Calculated properties

non-crystalline In–Ga–Zn oxide with [In]:[Ga]:[Zn] = 10:1:1, O atom (bonded to 3 In and 1 Ga; 3.68 Å from the defect) at an O vacancy (charge +2; the missing O was bonded to 2 In and 1 Ga; nearest metals In at 2.0 Å, In at 2.2 Å, Ga at 2.3 Å, In at 3.6 Å and Zn at 3.8 Å) by r²SCAN (remark: such values missed their lab check; a learned potential made the glass; includes a lasting rearrangement of the glass) => quadrupole coupling C_Q of ¹⁷O 2.30 MHz, field-gradient asymmetry η 0.53
gallium zinc oxide (amorphous, 1 Ga per 2 Zn), O atom (bonded to 1 Ga and 3 Zn at 1.87 to 2.05 Å), defect-free, melt-quenched sample 1 by r²SCAN (remark: such values missed their lab check; a learned potential made the glass) => quadrupole coupling C_Q of ¹⁷O -3.06 MHz, field-gradient asymmetry η 0.50
non-crystalline In–Ga–Zn oxide with [In]:[Ga]:[Zn] = 2:1:2, O atom (bonded to 3 In; 3.83 Å from the defect) at interstitial H (charge -1; as a hydroxyl; nearest metals Zn at 2.4 Å, Ga at 2.5 Å, Ga at 2.6 Å, In at 2.8 Å and Ga at 2.8 Å) by HSE06 on r²SCAN geometries (remark: such values missed their lab check; a learned potential made the glass; the structure isn't a minimum in HSE06; it may ionize in a larger cell; metals trap two of the electrons, and in HSE06 such forms are almost never as stable as charge +1; includes a lasting rearrangement of the glass) => quadrupole coupling C_Q of ¹⁷O 4.55 MHz
amorphous In-Ga-Zn oxide (In:Ga:Zn = 4:1:1), O atom (bonded to 2 In and 1 Ga; 3.39 Å from the defect) at an O vacancy holding one H (charge +1; as H on metal; the missing O was bonded to 2 In and 2 Ga; nearest metals Ga at 1.8 Å, Ga at 2.0 Å, In at 2.3 Å, In at 2.4 Å and Ga at 3.4 Å) by r²SCAN (remark: such values missed their lab check; a learned potential made the glass) => quadrupole coupling C_Q of ¹⁷O 4.01 MHz, field-gradient asymmetry η 0.33
indium zinc oxide (amorphous, 1 In per 5 Zn), O atom (bonded to 5 Zn; 2.96 Å from the defect) at interstitial H (charge +1; as a hydroxyl; nearest metals Zn at 2.4 Å, Zn at 2.5 Å, Zn at 2.5 Å, Zn at 2.6 Å and Zn at 2.7 Å) by LAK on r²SCAN geometries (remark: such values missed their lab check; a learned potential made the glass; includes a lasting rearrangement of the glass) => quadrupole coupling C_Q of ¹⁷O -1.76 MHz
a-InGaZnO4 obtained at a quenching rate of 270 K ps⁻¹, O atom (bonded to 1 In and 2 Ga; 2.91 Å from the defect) at interstitial H (charge +1; as a hydroxyl; nearest metals Ga at 2.5 Å, Zn at 2.5 Å, Ga at 2.7 Å, Ga at 3.4 Å and In at 3.4 Å) by LAK on r²SCAN geometries (remark: such values missed their lab check; a learned potential made the glass) => quadrupole coupling C_Q of ¹⁷O 5.47 MHz
non-crystalline In–Ga–Zn oxide with [In]:[Ga]:[Zn] = 4:2:3, O atom (bonded to 1 In, 2 Ga and 1 Zn; 2.90 Å from the defect) at an O vacancy holding one H (charge -1; as H on metal; the missing O was bonded to 3 In; nearest metals In at 1.7 Å, In at 2.1 Å, In at 2.3 Å, Ga at 3.0 Å and Zn at 3.1 Å) by HSE06 on r²SCAN geometries (remark: such values missed their lab check; a learned potential made the glass; it may ionize in a larger cell; metals trap two of the electrons, and in HSE06 such forms are almost never as stable as charge +1) => quadrupole coupling C_Q of ¹⁷O 3.28 MHz
non-crystalline In–Ga–Zn oxide with [In]:[Ga]:[Zn] = 3:2:1, O atom (neighbours Ga at 1.92 Å (which has 5 O), In at 2.09 Å (5 O), In at 2.16 Å (6 O), In at 2.47 Å (5 O); 3.69 Å from the defect) at an O vacancy (charge +2; the missing O was bonded to 2 In and 2 Ga; nearest metals In at 2.2 Å, Ga at 2.2 Å, Ga at 2.3 Å, In at 2.4 Å and In at 3.0 Å) by LAK on r²SCAN geometries (remark: such values missed their lab check; a learned potential made the glass; includes a lasting rearrangement of the glass) => quadrupole coupling C_Q of ¹⁷O 2.96 MHz, field-gradient asymmetry η 0.67
amorphous Ga-Zn oxide (Ga:Zn = 2:1), O atom (bonded to 3 Ga; 2.69 Å from the defect) at an O vacancy (charge +2; the missing O was bonded to 2 Ga and 1 Zn; nearest metals Zn at 2.6 Å, Ga at 2.9 Å, Ga at 3.0 Å, Ga at 3.1 Å and Ga at 3.2 Å) by r²SCAN (remark: such values missed their lab check; a learned potential made the glass) => quadrupole coupling C_Q of ¹⁷O 5.62 MHz, field-gradient asymmetry η 0.60
non-crystalline In–Ga–Zn oxide with [In]:[Ga]:[Zn] = 1:4:1, O atom (bonded to 1 In, 1 Ga and 2 Zn; 3.78 Å from the defect) at interstitial H (charge -1; as a hydroxyl; nearest metals Ga at 2.4 Å, Zn at 2.6 Å, In at 2.8 Å, In at 2.9 Å and Ga at 3.2 Å) by HSE06 on r²SCAN geometries (remark: such values missed their lab check; a learned potential made the glass; metals trap two of the electrons, and in HSE06 such forms are almost never as stable as charge +1) => quadrupole coupling C_Q of ¹⁷O -1.52 MHz
non-crystalline In–Ga–Zn oxide with [In]:[Ga]:[Zn] = 2:1:1, O atom (bonded to 3 In; 3.98 Å from the defect) at an O vacancy holding one H (charge +1; as H on metal; the missing O was bonded to 1 In, 1 Ga and 1 Zn; nearest metals Ga at 1.7 Å, Zn at 2.1 Å, In at 2.1 Å, In at 3.6 Å and In at 3.8 Å) by LAK on r²SCAN geometries (remark: such values missed their lab check; a learned potential made the glass) => quadrupole coupling C_Q of ¹⁷O 5.34 MHz
amorphous In-Ga oxide (In:Ga = 3:1), O atom (bonded to 4 In at 2.16 to 2.34 Å), defect-free, quenched sample 4 by HSE06 on r²SCAN geometries (remark: such values missed their lab check; a learned potential made the glass; the sign means little, as η is near 1) => quadrupole coupling C_Q of ¹⁷O 1.68 MHz
non-crystalline In–Ga–Zn oxide with [In]:[Ga]:[Zn] = 2:2:1, O atom (bonded to 1 In and 2 Ga; to 1 In, 2 Ga and 1 Zn without the defect; 2.64 Å from the defect) at interstitial H (charge -1; as H on metal; nearest metals Ga at 1.7 Å, Zn at 1.7 Å, In at 3.0 Å, Ga at 3.0 Å and In at 3.2 Å) by HSE06 on r²SCAN geometries (remark: such values missed their lab check; a learned potential made the glass; usually not the lowest form at this charge; includes a lasting rearrangement of the glass) => quadrupole coupling C_Q of ¹⁷O 5.09 MHz
amorphous In2O3, O atom (bonded to 3 In; 3.92 Å from the defect) at interstitial H (charge -1; as H on metal; nearest metals In at 1.9 Å, In at 1.9 Å, In at 2.6 Å, In at 2.6 Å and In at 3.8 Å) by LAK on r²SCAN geometries (remark: such values missed their lab check; a learned potential made the glass; usually not the lowest form at this charge) => quadrupole coupling C_Q of ¹⁷O 4.80 MHz
amorphous In-Ga-Zn oxide (In:Ga:Zn = 3:1:2), O atom (bonded to 3 In and 1 Ga; 3.73 Å from the defect) at interstitial H (charge -1; as H on metal; nearest metals Ga at 1.6 Å, In at 2.2 Å, Zn at 3.2 Å, Zn at 3.3 Å and Zn at 3.3 Å) by LAK on r²SCAN geometries (remark: such values missed their lab check; a learned potential made the glass; usually not the lowest form at this charge) => quadrupole coupling C_Q of ¹⁷O 3.33 MHz
non-crystalline In–Ga–Zn oxide with [In]:[Ga]:[Zn] = 2:3:1, O atom (bonded to 1 In, 2 Ga and 1 Zn; to 1 In and 2 Ga without the defect; 2.78 Å from the defect) at an O vacancy (charge +2; the missing O was bonded to 2 In, 1 Ga and 1 Zn; nearest metals Ga at 1.7 Å, Zn at 2.1 Å, In at 2.4 Å, In at 2.5 Å and In at 3.5 Å) by LAK on r²SCAN geometries (remark: such values missed their lab check; a learned potential made the glass; includes a lasting rearrangement of the glass) => quadrupole coupling C_Q of ¹⁷O 2.22 MHz
non-crystalline In–Ga–Zn oxide with [In]:[Ga]:[Zn] = 5:1:6, O atom (neighbours Zn at 1.95 Å (which has 4 O), Zn at 1.97 Å (4 O), In at 2.03 Å (5 O); 2.95 Å from the defect) at an O vacancy holding one H (charge -1; as H on metal; the missing O was bonded to 1 In, 1 Ga and 1 Zn; nearest metals Ga at 1.6 Å, In at 2.2 Å, Zn at 2.9 Å, In at 3.3 Å and In at 3.5 Å) by LAK on r²SCAN geometries (remark: such values missed their lab check; a learned potential made the glass; it may ionize in a larger cell; metals trap two of the electrons, and in HSE06 such forms are almost never as stable as charge +1; the sign means little, as η is near 1) => quadrupole coupling C_Q of ¹⁷O 4.29 MHz, field-gradient asymmetry η 0.91
amorphous In-Ga-Zn oxide (In:Ga:Zn = 5:1:3), O atom (neighbours Ga at 1.84 Å (which has 4 O), Ga at 1.91 Å (3 O), In at 2.16 Å (6 O); 3.09 Å from the defect) at an O vacancy (charge 0; the missing O was bonded to 2 In, 1 Ga and 1 Zn; nearest metals Ga at 1.7 Å, Zn at 1.7 Å, In at 2.5 Å, In at 3.0 Å and Ga at 3.5 Å) by r²SCAN (remark: such values missed their lab check; a learned potential made the glass) => quadrupole coupling C_Q of ¹⁷O 4.98 MHz, field-gradient asymmetry η 0.46
indium gallium oxide (amorphous, 2 In per 1 Ga), O atom (bonded to 4 In; 3.21 Å from the defect) at an O vacancy (charge 0; the missing O was bonded to 4 In; nearest metals In at 1.9 Å, In at 2.1 Å, In at 2.2 Å, In at 2.6 Å and In at 3.6 Å) by HSE06 on r²SCAN geometries (remark: such values missed their lab check; a learned potential made the glass; it may ionize in a larger cell; the sign means little, as η is near 1) => quadrupole coupling C_Q of ¹⁷O 1.74 MHz
amorphous In-Ga-Zn oxide (In:Ga:Zn = 1:1:4), O atom (bonded to 1 In and 3 Zn; 2.54 Å from the defect) at interstitial H (charge -1; as H on metal; nearest metals Zn at 1.7 Å, In at 2.0 Å, Zn at 2.4 Å, Zn at 3.1 Å and Ga at 3.3 Å) by HSE06 on r²SCAN geometries (remark: such values missed their lab check; a learned potential made the glass; usually not the lowest form at this charge) => quadrupole coupling C_Q of ¹⁷O 2.48 MHz
non-crystalline In–Ga–Zn oxide with [In]:[Ga]:[Zn] = 3:1:1, O atom (bonded to 3 In and 1 Ga at 1.87 to 2.36 Å), defect-free, melt-quenched sample 3 by LAK on r²SCAN geometries (remark: such values missed their lab check; a learned potential made the glass) => quadrupole coupling C_Q of ¹⁷O 3.42 MHz
indium gallium oxide (amorphous, 1 In per 2 Ga), O atom (bonded to 2 In and 2 Ga; 3.31 Å from the defect) at interstitial H (charge +1; as a hydroxyl; nearest metals Ga at 2.4 Å, In at 2.5 Å, Ga at 2.6 Å, In at 2.7 Å and Ga at 2.8 Å) by LAK on r²SCAN geometries (remark: such values missed their lab check; a learned potential made the glass) => quadrupole coupling C_Q of ¹⁷O -1.08 MHz
amorphous In-Zn oxide (In:Zn = 2:1), O atom (bonded to 4 In at 2.16 to 2.41 Å), defect-free, quenched sample 2 by HSE06 on r²SCAN geometries (remark: such values missed their lab check; a learned potential made the glass; the sign means little, as η is near 1) => quadrupole coupling C_Q of ¹⁷O 2.34 MHz
indium gallium oxide (amorphous, 1 In per 5 Ga), O atom (bonded to 1 In and 2 Ga; 3.62 Å from the defect) at interstitial H (charge +1; as a hydroxyl; nearest metals Ga at 2.3 Å, Ga at 2.4 Å, Ga at 2.5 Å, In at 3.1 Å and In at 3.2 Å) by LAK on r²SCAN geometries (remark: such values missed their lab check; a learned potential made the glass) => quadrupole coupling C_Q of ¹⁷O 5.25 MHz
amorphous In-Ga-Zn oxide (In:Ga:Zn = 1:1:2), O atom (bonded to 1 In and 3 Zn; 3.86 Å from the defect) at interstitial H (charge +1; as a hydroxyl; nearest metals Zn at 2.2 Å, Zn at 2.5 Å, In at 2.6 Å, In at 2.8 Å and In at 2.8 Å) by HSE06 on r²SCAN geometries (remark: such values missed their lab check; a learned potential made the glass) => quadrupole coupling C_Q of ¹⁷O -2.81 MHz
amorphous Ga-Zn oxide (Ga:Zn = 1:1), O atom (bonded to 2 Ga and 1 Zn; 3.18 Å from the defect) at an O vacancy holding one H (charge +1; as H on metal; the missing O was bonded to 3 Ga; nearest metals Ga at 1.7 Å, Ga at 2.0 Å, Ga at 2.7 Å, Zn at 3.2 Å and Zn at 3.2 Å) by r²SCAN (remark: such values missed their lab check; a learned potential made the glass) => quadrupole coupling C_Q of ¹⁷O 4.74 MHz, field-gradient asymmetry η 0.68
Ga2O3 with an amorphous structure, O atom (bonded to 3 Ga; 2.40 Å from the defect) at an O vacancy (charge +2; the missing O was bonded to 3 Ga; nearest metals Ga at 1.9 Å, Ga at 2.0 Å, Ga at 2.1 Å, Ga at 2.7 Å and Ga at 2.9 Å) by r²SCAN (remark: such values missed their lab check; a learned potential made the glass) => quadrupole coupling C_Q of ¹⁷O 6.99 MHz, field-gradient asymmetry η 0.50
indium gallium oxide (amorphous, 1 In per 1 Ga), O atom (bonded to 1 In and 3 Ga; 2.39 Å from the defect) at an O vacancy holding one H (charge +1; as H on metal; the missing O was bonded to 2 In and 2 Ga; nearest metals In at 2.2 Å, Ga at 2.4 Å, Ga at 2.4 Å, In at 2.8 Å and Ga at 3.4 Å) by r²SCAN (remark: such values missed their lab check; a learned potential made the glass; the sign means little, as η is near 1) => quadrupole coupling C_Q of ¹⁷O 4.60 MHz, field-gradient asymmetry η 0.96
non-crystalline In–Ga–Zn oxide with [In]:[Ga]:[Zn] = 2:1:3, O atom (bonded to 4 In; 3.26 Å from the defect) at interstitial H (charge -1; as H on metal; nearest metals Zn at 1.7 Å, In at 2.0 Å, Zn at 3.0 Å, In at 3.0 Å and Zn at 3.5 Å) by r²SCAN (remark: such values missed their lab check; a learned potential made the glass; usually not the lowest form at this charge; the sign means little, as η is near 1) => quadrupole coupling C_Q of ¹⁷O -1.40 MHz, field-gradient asymmetry η 0.96
non-crystalline In–Ga–Zn oxide with [In]:[Ga]:[Zn] = 1:3:2, O atom (bonded to 1 Ga and 2 Zn; 3.22 Å from the defect) at an O vacancy holding two H (charge 0; as two H on metals; the missing O was bonded to 1 Ga and 3 Zn; nearest metals Ga at 1.8 Å, Zn at 2.0 Å, Zn at 2.2 Å, Zn at 2.2 Å and Ga at 3.0 Å) by HSE06 on r²SCAN geometries (remark: such values missed their lab check; a learned potential made the glass) => quadrupole coupling C_Q of ¹⁷O 4.86 MHz
amorphous Ga-Zn oxide (Ga:Zn = 1:5), O atom (bonded to 4 Zn at 1.93 to 2.06 Å), defect-free, quenched sample 1 by LAK on r²SCAN geometries (remark: such values missed their lab check; a learned potential made the glass) => quadrupole coupling C_Q of ¹⁷O 3.06 MHz